clean Cu(111), RuO4 adsorbed on a full inhibitor layer of pyridine (bound by pyridine → C5H4N* + ½ H2; 4.7 per nm²), less one molecule per cell,, 1.48 nm² cell / r2SCAN+rVV10 / shortest adsorbate–surface O–Cu distance (O of the adsorbate, Cu of the surface): 1.92 Å / precursor Ru height above the top non-hydrogen atom of the undisturbed layer: -1.7 Å / Bader charge of the adsorbate: -1.81 e